HSE06 gives a Sn_{Si}-Cᵢ pair in Si (charge +1, spin 1/2, about Cs symmetry, nucleus: Si with 1 C at 1.82 Å and 3 Si at 2.34 to 2.40 Å, 1.82 Å from the atom with the most spin) (remark: sensitive to the k-mesh; rough, as it's sensitive to the k-mesh; the isotropic part lacks core polarization) a ²⁹Si a_iso of 29.7 MHz and a silicon-29 dipolar hyperfine coupling constant (A∥ − A_iso)/2 of -1.06 MHz.